DFT results

| Compound | Space group | Method | Resistivity times mean free path along worst axis [×10⁻¹⁶ Ω m²] | Spin polarisation of current [%] |
|---|---|---|---|---|
| V-Mn-Pd compound VMn2Pd5 | Pbam | r2SCAN | 19.4 | 43 |